Computed values

DFT (r2SCAN) predicts that a single silicon impurity atom in Hf$_{11}$N$_{12}$ [#2] has a heat of solution of silicon on the nitrogen sublattice of 3.41 eV, a solution energy of Si on the N site at saturation of 4.04 eV and a misfit volume of substitutional silicon on the nitrogen sublattice of 9.6 Å3. DFT (PBEsol) predicts that a dilute Si solute in ScHf5N6 [C2/m] has a heat of solution of silicon on the nitrogen sublattice of 2.48 eV, a solution energy of Si on the N site at saturation of 3.99 eV and a misfit volume of substitutional silicon on the nitrogen sublattice of 13.4 Å3.